Compound, Space group, observed, Method, Result
B2 Ce1 Ir2, I4/mmm, -, r2SCAN meta-GGA, largest atomic moment 0.87 μB; magnetisation 0.14 T; size of the spin polarisation at Fermi level 55 %; lead of parallel spins over the best other order 6 meV per magnetic atom
Mn1 O3 Tc1, Pnma, -, "PBEsol+DMFT at 600 K, paramagnetic", largest instantaneous local moment along one axis by DMFT 4.85 μB; paramagnet's largest lasting local moment along one axis by DMFT 4.8 μB; gap of the paramagnet by DMFT 1.3 eV
LiCuTe, P63mc, -, r2SCAN+rVV10, volume 19 Å³/atom
Co1 F6 Fe1 Li1, P312, -, r2SCAN+U, energy of formation -2.6 eV/atom
Cl4 O1 U1, I4/m, -, r2SCAN+rVV10, volume 26 Å³/atom
C1 La1 Mn1, P42/mmc, -, DFT (PBE), density 6.10 g/cm³; energy above competing phases 145 meV/atom; cohesive energy 5.35 eV/atom; states at Fermi level 0.49 per eV per atom
full-Heusler Li2TlBi, -, -, DFT (PBE), density 7.67 g/cm³; energy above competing phases -8 meV/atom; cohesive energy 2.32 eV/atom; states at Fermi level 0.01 per eV per atom
In1 O4 W1, P-1, -, HSE06 hybrid DFT, calculated band gap 1.6 eV
Co2 K1 O4 Rb1, I-4, -, r2SCAN meta-GGA, net moment 0.0 μB/atom
CeAlGe, I41md, -, r2SCAN meta-GGA, calculated band gap 0.0 eV
Cu5AuSi, R-3m, -, r2SCAN meta-GGA, energy of formation 0.1 eV/atom
lithium hydroxide chloride, Pmma, -, r2SCAN+rVV10, net moment 0.0 μB/atom
cubic CsMnF3, Pm-3m, -, r2SCAN+U, calculated least direct gap 5.12 eV
Nb1 Sb2 Ti5, P-4m2, -, DFT (PBE), volume 18 Å³/atom
ferric oxide, R-3, -, r2SCAN meta-GGA, energy above competing phases 100 meV/atom
Cs4MgCdSe4, I222, -, "HSE06, on r2SCAN+rVV10's cells", slope of the HSE06 band gap with pressure 154 meV per GPa; HSE06 gap's slope with the logarithm of the volume -3.35 eV
Hf2Zr3Pt3B, P63/mcm, -, r2SCAN+rVV10, volume 18 Å³/atom
Cu2 O3 Zn1, F222, -, r2SCAN meta-GGA, calculated band gap 0.7 eV
Cu2SnS3, Cc, "density 4.708 g/cm³ (monoclinic, single crystal, X-ray density)", r2SCAN meta-GGA, density 4.74 g/cm³; energy above competing phases 17 meV/atom; cohesive energy 3.74 eV/atom; states at Fermi level 0.01 per eV per atom
H3 I3 N1 P1, Cm, -, r2SCAN+D4, volume 25 Å³/atom
L12 VCo3, -, -, r2SCAN meta-GGA, largest atomic moment 1.13 μB; magnetisation 0.50 T; size of the spin polarisation at Fermi level 93 %
Br6 Mo1 Rb2, P4/mnc, -, r2SCAN+U+rVV10, largest altermagnetic splitting 0.05 eV; lead of the best altermagnetic order over the best other 0.8 meV per magnetic atom
Br1 Cl1 Zr1, P21/m, -, HSE06 hybrid DFT, calculated band gap 0.8 eV
Co3InSn2, P6/mmm, -, r2SCAN meta-GGA, energy of formation 0.1 eV/atom
Cu2 Ni1 O4, Imma, -, r2SCAN meta-GGA, energy of formation -0.8 eV/atom
Ba1 Li1 Mg1, Imma, -, r2SCAN meta-GGA, net moment 0.0 μB/atom
BaRhSi, P213, -, optB86b-vdW, energy of formation -0.7 eV/atom
Cu1 Fe1 K1 Se2, Cccm, -, r2SCAN meta-GGA, largest atomic moment 3.28 μB; magnetisation 0.00 T; lead of parallel spins over the best other order -26 meV per magnetic atom
Cl4 Na2 Ti1, Pbam, -, r2SCAN meta-GGA, energy of formation -2.0 eV/atom
Cs1 Cu1 H2, C2/c, -, r2SCAN meta-GGA, net moment 0.0 μB/atom
Os3 Ti1, Pm-3m, -, DFT (PBE), density 17.56 g/cm³; cohesive energy 7.75 eV/atom; states at Fermi level 1.35 per eV per atom
F6 Pb1 Pt1, R-3, "F6 Pb1 Pt1 (BaGeF6 type, R-3m): density 7.98 g/cm³ (powder)", HSE06 hybrid DFT, calculated least direct gap 4.56 eV; density 7.80 g/cm³; energy above competing phases 20 meV/atom